We ran r2SCAN on Cu₂LiO₂ (space group Pnma) and found that its bulk modulus is 101 GPa.

We ran r2SCAN on ZnPdHfMg (space group F4̄3m) and found that its wavelength (dip in reflectance) is 420 nm and its reflectance (dip in reflectance) is 36 %.

When NbP₄O₁₂ (space group C2/c) is calculated with r²SCAN shifted to the HSE06 gap, the refractive index at long wavelengths is 1.67, the electronic permittivity is 2.78, the refractive index at 589 nm is 1.69, the birefringence at long wavelengths is 0.084, the birefringence at 589 nm is 0.092 and the onset of direct absorption at 1 per μm is 2.89 eV.

When PtMn₂Te₆ (space group P3̄1m) is calculated with r²SCAN+rVV10, the net moment is 0.7 μB per atom.

When C24H24I2S2Si2 (space group P-1) is calculated with r²SCAN+rVV10, the elastic constant (C11) is 12.1 GPa, the elastic constant (C12) is 9.8 GPa, the elastic constant (C13) is 8.8 GPa, the elastic constant (C22) is 13.4 GPa, the elastic constant (C23) is 9.0 GPa and the elastic constant (C33) is 20.6 GPa.

We ran GW (G0W0 from r²SCAN) on VCa₃N₃ (space group Cmcm) and found that its calculated band gap is 1.7 eV.

We ran r2SCAN on CoY₄Se₃ (space group P2/c) and found that its elastic constant (C46) is 9.7 GPa.

When Na5V3F14 (space group Cccm) is calculated with r²SCAN+U, the energy of formation is -3.1 eV per atom.

We ran r2SCAN on Ag₂IrMg₄ (space group R3̄m) and found that its reflectance (450 nm) is 65 %, its reflectance (550 nm) is 66 %, its reflectance (633 nm) is 60 % and its reflectance (650 nm) is 58 %.

We ran r2SCAN on SrCaNi4Si2 (space group P-6m2) and found that its quadrupole coupling size (Ca) is 3.74 MHz, its highest NQR line (Ca) is 0.802 MHz, its field gradient Vzz (Si) is 5.64 ×10²¹ V/m² and its field gradient's asymmetry (Si) is 0.00.

When MnSO₄ (space group P1̄) is calculated with r²SCAN+U, the mean Bader basin volume (Mn) is 12.7 Å³, the mean Bader basin volume (S) is 3.4 Å³ and the mean Bader basin volume (O) is 15.4 Å³.

When SnPd₂Ca₂ (space group C2/c) is calculated with r2SCAN, the width of hyperbolic range is 0.00 eV and the mean interband ε2 from 800 to 2500 nm is 26.

When SrZn4Ga3 (space group P4/mmm) is calculated with r2SCAN, the field gradient Vzz (Sr) is 2.58 ×10²¹ V/m², the field gradient's asymmetry (Sr) is 0.00, the quadrupole coupling size (Sr) is 19.0 MHz, the highest NQR line (Sr) is 3.17 MHz, the field gradient Vzz (Zn) is -1.62 ×10²¹ V/m² and the field gradient's asymmetry (Zn) is 0.45.

We ran HSE06 on FrCmS₂ (space group R3̄m) and found that its calculated band gap is 2.9 eV.

We ran r2SCAN on CaMg3O4 (space group Pmmm) and found that its elastic constant (C44) is 118 GPa, its elastic constant (C55) is 93.9 GPa and its elastic constant (C66) is 119 GPa.

When Bi₂Ba₃O (space group Pbam) is calculated with r²SCAN+rVV10, the field gradient Vzz (O) is 1.07 ×10²¹ V/m², the field gradient's asymmetry (O) is 0.49, the quadrupole coupling size (O) is 0.662 MHz and the highest NQR line (O) is 0.190 MHz.

When CaPt5 (space group P6/mmm) is calculated with r2SCAN, the reflectance (450 nm) is 60 %, the reflectance (550 nm) is 64 %, the reflectance (633 nm) is 67 % and the reflectance (650 nm) is 66 %.

We ran r2SCAN on La3YCu2 (space group Pmc21) and found that its bulk modulus is 43 GPa.

When VYSi (space group P4/nmm) is calculated with r2SCAN, the hydrostatic bulk modulus is 101 GPa.

We ran r2SCAN on GaCr₃ (space group Pm3̄n) and found that its mean Bader charge (Cr) is 0.27 e and its mean Bader charge (Ga) is -0.80 e.

We ran r²SCAN+rVV10 on ScLa₃Sb₂ (space group Immm) and found that its reflectance (450 nm) is 38 %, its reflectance (550 nm) is 37 %, its reflectance (633 nm) is 38 % and its reflectance (650 nm) is 39 %.

When DyTlP₂Se₆ (space group P2₁) is calculated with r²SCAN+rVV10, the band centre from the valence band top (filled shells, Se 4p) is -2.60 eV.

We ran r²SCAN shifted to the HSE06 gap on PtCs₂F₆ (space group Fm3̄m) and found that its refractive index at long wavelengths is 1.55, its electronic permittivity is 2.41, its refractive index at 589 nm is 1.57, its Abbe number is 59, its onset of direct absorption at 1 per μm is 7.32 eV and its calculated onset above band gap is 2.31 eV. In the lab, PtCs2F6 (P-3m1) shows a refractive index of 1.542 (single crystal, least principal value).

When V₂Ca₄O₉ (space group P3̄c1) is calculated with r2SCAN, the mean Bader basin volume (Ca) is 11.8 Å³, the mean Bader basin volume (V) is 6.4 Å³ and the mean Bader basin volume (O) is 14.1 Å³.